Simulation summary

BaSn2 (P-3m1) | LDA | net magnetic moment 0.00 μB per atom
orthorhombic calcium yttrium aluminum oxide Ca2YAlO5 (Ima2) | r²SCAN | net magnetic moment 0.00 μB per atom
rhombohedral thallium lanthanum bromide TlLaBr6 (R3) | r2SCAN+rVV10 | net magnetic moment 0.00 μB per atom
PdRuF7 (Imma) | r2SCAN+rVV10 | net magnetic moment 0.11 μB per atom
orthorhombic PbBrF (Pnma) | HSEsol | net magnetic moment 0.00 μB per atom
tetragonal GaAsO4 (I4_1md) | PBE | net magnetic moment 0.00 μB per atom
trigonal barium nickel osmium oxide Ba3NiOs2O9 (P-3m1) | r2SCAN+U | net magnetic moment 0.00 μB per atom
triclinic sodium uranium fluoride Na2UF6 (P-1) | r2SCAN+U (remark: the magnetic order is undecided) | net magnetic moment 0.22 μB per atom
monoclinic cobalt manganese sulfide Co3MnS4 (Pm) | r²SCAN | net magnetic moment 0.25 μB per atom
Sr2NiUO6 (C2/m) | r2SCAN+U | net magnetic moment 0.00 μB per atom
tetragonal CaSO4 (I4_1/a) | HSE06 | net magnetic moment 0.00 μB per atom
orthorhombic lithium scandium niobium oxide LiSc2NbO6 (Pmn2_1) | r²SCAN | net magnetic moment 0.00 μB per atom
Cs2MgI2Br2 (Pnma) | r2SCAN+rVV10 | net magnetic moment 0.00 μB per atom
LaBe2H7 (R-3m) | r²SCAN | net magnetic moment 0.00 μB per atom
rhombohedral Ga7Sb5Te3 (R3m) | r²SCAN | net magnetic moment 0.00 μB per atom
orthorhombic perovskite SrCsCl3 | PBE | net magnetic moment 0.00 μB per atom